Calculated properties

| crystal | space group | case | functional | remark | result |
|---|---|---|---|---|---|
| LaCuInGa2 | Imm2 | - | PBEsol | - | formation energy -0.51 eV/atom |
| LiLa2AuO2Te2 | P-4m2 | - | vdW-DF2 | - | formation energy -2.26 eV/atom |
| Nb5RuGe2 | P-4m2 | - | MACE-MPA-0 (machine-learned potential) | - | formation energy -0.32 eV/atom |
| NbS2H | - | isolated sheet | rev-vdW-DF2 | - | formation energy -0.94 eV/atom |
| Hf2Ti2PdCu | Cmmm | 1/1 superlattice | MS-PBEl | doubtful: it includes the strain energy of another functional's geometry | formation energy -0.32 eV/atom |
| NbNi2 | Immm | - | PBEsol | - | density of states within about 0.4 eV of the Fermi level 0.745 states/eV per atom |
| TmPtSb | F-43m | - | HSE06 | doubtful: the run may have ended in a false, metastable or unconverged electronic or spin state | net magnetic moment 0.63 μB/atom |
| Hf2Ti2In | Pmmn | 2/2 superlattice | PET-OMat-S (machine-learned potential) | - | shear modulus (Hill average) 35.67 GPa; Young's modulus (Hill average) 95.39 GPa; Poisson's ratio (Hill average) 0.337; longitudinal speed of sound in a polycrystal 3.948 km/s; transverse speed of sound in a polycrystal 1.957 km/s; elastic Debye temperature 240.0 K |